Simulation summary

Ti2Rh (#139) ((001)-plane biaxial strain: -3.6%, cell clamped out of plane) was studied in r²SCAN (remark: without LO-TO splitting), where its maximum zone-center phonon frequency (no LO-TO splitting) equals 376 1/cm.
Sc2S (#129) ((100) biaxial strain, ε = +0.75%) was studied in GGA-PBEsol (remark: without LO-TO splitting), where its maximum zone-center phonon frequency (no LO-TO splitting) equals 369 1/cm.
BeHgMgSe3 (Imm2) was studied in PET-OMat-S (machine-learned potential) (remark: without LO-TO splitting), where its maximum zone-center phonon frequency (no LO-TO splitting) equals 468 1/cm.
BaAu2SnTe4 (#23) was studied in r²SCAN (remark: without LO-TO splitting), where its maximum zone-center phonon frequency (no LO-TO splitting) equals 184 1/cm.
Within GFN1-xTB (tight binding), ordered InP0.8Sb0.2 (#119) ((001) biaxial strain, ε = -3%) (remark: without LO-TO splitting) is found to have a maximum zone-center phonon frequency (no LO-TO splitting) of 362 1/cm.
Within PET-OMat-S (machine-learned potential), Ta2V3Ni (R-3m) (remark: without LO-TO splitting) is found to have a maximum zone-center phonon frequency (no LO-TO splitting) of 356 1/cm.
Within GGA-PBEsol, LuCo2Ge2 (#139) (-1.5% uniaxial strain parallel to [001]) (remark: without LO-TO splitting) is found to have a maximum zone-center phonon frequency (no LO-TO splitting) of 320 1/cm.
Zr2InN (P63/mmc) (-1.5% biaxial strain in the (0001) plane) was studied in GGA-PBEsol (remark: without LO-TO splitting), where its maximum zone-center phonon frequency (no LO-TO splitting) equals 545 1/cm.
NiCu2Al3 (#65) was studied in GGA-PBEsol (remark: without LO-TO splitting), where its maximum zone-center phonon frequency (no LO-TO splitting) equals 332 1/cm.
Within r²SCAN, zincblende CoN (under 12 GPa pressure) (remark: without LO-TO splitting) is found to have a maximum zone-center phonon frequency (no LO-TO splitting) of 688 1/cm.
Within PET-MAD-S 1.6 (machine-learned potential), PbGe4SeTe4 (#139) (remark: without LO-TO splitting) is found to have a maximum zone-center phonon frequency (no LO-TO splitting) of 144 1/cm.
Ti5MoSb2 (P-4m2) was studied in PET-OMat-S (machine-learned potential) (remark: without LO-TO splitting), where its maximum zone-center phonon frequency (no LO-TO splitting) equals 308 1/cm.